Simulation summary

Within RPBE//rev-vdW-DF2, RuO(EtCp) adsorbed on Ru(10-15) precovered with 11.8 O per nm² (A = 1.35 nm²) (remark: the same calculation in rev-vdW-DF2 missed its lab check on clean surfaces; the layer rearranges into a higher form than its reference, and a lower one may exist; an adsorbate's ring lies on the surface, and has nearly left its metal; the search may have missed a lower arrangement of the layer; it binds differently on the clean surface) is found to have a ΔE_ads relative to the clean surface (positive = weaker adsorption) of 2.46 eV.
Mo(CH2CHCH2)4 adsorbed on Mo(110) precovered with 2.9 CH2CHCH2 per nm² (1.75 nm² cell) was studied in r²SCAN+rVV10//rev-vdW-DF2 (remark: the same calculation in rev-vdW-DF2 missed its lab check on clean surfaces; the layer rearranges into a higher form than its reference, and a lower one may exist; the search may have missed a lower arrangement of the layer; it binds differently on the clean surface), where its ΔE_ads relative to the clean surface (positive = weaker adsorption) equals 1.73 eV.
Within r²SCAN+rVV10//rev-vdW-DF2, SiH3N(CH3)2* on Cl-precovered Ni-terminated δ-Ni2Si(100) (cell axes ordered b < a < c, 5.7 Cl per nm²) (A = 1.05 nm²) (remark: the same calculation in rev-vdW-DF2 missed its lab check on clean surfaces; the layer rearranges into a higher form than its reference, and a lower one may exist; it may split as it lands; an adsorbed state may be short-lived) is found to have a ΔE_ads relative to the clean surface (positive = weaker adsorption) of 0.53 eV.
CH2OH adsorbed on Ir(111) precovered with 1.9 acac per nm² (1.61 nm² cell, acac: acetylacetonate) was studied in optB88-vdW//rev-vdW-DF2 (remark: the same calculation in rev-vdW-DF2 missed its lab check on clean surfaces; the clean surface's cell may differ in width), where its ΔE_ads relative to the clean surface (positive = weaker adsorption) equals -0.07 eV.
Within r²SCAN+rVV10//rev-vdW-DF2, SiCl4 coadsorbed with a pre-existing Cp adlayer (1.9 per nm²) on Ni/Si-terminated NiSi(111) (A = 1.54 nm²) (remark: the same calculation in rev-vdW-DF2 missed its lab check on clean surfaces; the clean surface's cell may differ in width) is found to have a ΔE_ads relative to the clean surface (positive = weaker adsorption) of -0.06 eV.
Within rev-vdW-DF2, H2 adsorbed on Rh(111) already carrying 4.0 CHC adsorbates per square nanometre (A = 1.01 nm²) (remark: this method missed its lab check on clean surfaces; the surface itself rearranges; an adsorbed state may be short-lived; it may split as it lands) is found to have a ΔE_ads relative to the clean surface (positive = weaker adsorption) of 0.18 eV.
Within RPBE//rev-vdW-DF2, SiH4 on Si-terminated Mo3Si(110) with 6.7 I atoms per nm² preadsorbed (A = 1.35 nm²) (remark: the same calculation in rev-vdW-DF2 missed its lab check on clean surfaces; an adsorbed state may be short-lived; it binds differently on the clean surface) is found to have a ΔE_ads relative to the clean surface (positive = weaker adsorption) of 0.93 eV.
Within RPBE//rev-vdW-DF2, Al(C2H5)3 adsorbed on Al-terminated θ-CuAl2(001) precovered with 3.3 (Cp) per nm² (A = 1.83 nm²) (remark: the same calculation in rev-vdW-DF2 missed its lab check on clean surfaces; the clean surface's cell may differ in width; it binds differently on the clean surface) is found to have a ΔE_ads relative to the clean surface (positive = weaker adsorption) of 0.22 eV.